DFT results

At the r²SCAN+U+rVV10 level, ordered VI0.5Br1.5 (C2/m) shows a mean net atomic charge of V from Bader analysis of 1.31 e, a mean net atomic charge of I from Bader analysis of -0.59 e and a mean net atomic charge of Br from Bader analysis of -0.68 e.
According to r2SCAN, Ba2Fe2Ge2N (C2/m) has a Ba 5d partial density of states at the Fermi level per eV per Ba atom of 0.27, a Fe 3d partial density of states at the Fermi level per eV per Fe atom of 0.48, a Ge 4s partial density of states at the Fermi level per eV per Ge atom of 0.011, a Ge 4p partial density of states at the Fermi level per eV per Ge atom of 0.46 and a N 2p partial density of states at the Fermi level per eV per N atom of 0.12.
According to r2SCAN, CaCu5-type SrCu5 (P6/mmm) has a density of states at the Fermi level of 0.47 per eV per atom.
At the r²SCAN+rVV10 level, the thallium bismuth bromide TlBi2Br7 (P-1) shows an average Bader volume per Tl atom of 32.3 Å^3, an average Bader volume per Bi atom of 22.6 Å^3 and an average Bader volume per Br atom of 36.6 Å^3.
At the HSE06 level, the rubidium silver copper chloride Rb2AgCuCl4 (Fddd) shows a theoretical minimum direct energy gap of 3.62 eV and a theoretical Eg (with SOC) of 3.50 eV.
According to r2SCAN, LaCeZn2As2O2 (P4mm) has a V/N of 18.7 Å3/atom.
At the r2SCAN level, CaPdPtIn intermetallic (F-43m) shows a V/N of 18.9 Å3/atom.
According to r2SCAN, the iridium aluminum silicide Ir2Al2Si (P-3m1) has a V/N of 15.0 Å3/atom.
According to r²SCAN+rVV10, La8Sb4AsTe3 (R-3m) has a plasma frequency of 3.54 eV, an RMS Fermi velocity of 6.59 ×10⁵ m/s, a ρ·λ of 26.4 ×10⁻¹⁶ Ω m², a minimum unscreened plasma frequency of 3.52 eV, a maximum plasma frequency of 3.56 eV and a product of bulk resistivity and mean free path (ρ0λ) along the optimal axis of 26.3 ×10⁻¹⁶ Ω m².
According to r2SCAN, Sr2Ir5Zn12 intermetallic (R-3m) has an Ir 5d orbital occupancy per atom of 8.4, an Ir 5d-band center vs. EF (occupied states) of -2.98 eV, a Zn 3d orbital occupancy per atom of 10 and a Zn 3d-band center vs. EF (occupied states) of -7.57 eV.
At the r2SCAN level, the lithium copper titanium selenide LiCu3TiSe4 (P-43m) shows a K0 of 49 GPa.
At the r2SCAN level, La3Co2Sn7 intermetallic (Cmmm) shows an E_form of -0.55 eV/atom.